{"formula": "Hf1 Si4 Ti1", "sg": "#22", "xc": "r²SCAN", "remark": "doubtful: it includes the strain energy of another functional's geometry", "formation energy [eV per atom]": -0.47}
{"formula": "Al3 Pd5", "sg": "#55", "case": "Pt_{Pd} center (next to 5 Al and 7 Pd), 1 in 20", "xc": "vdW-DF-cx", "density of electronic states g(E) within roughly 0.4 eV on either side of the Fermi level [states/eV per atom]": 0.329}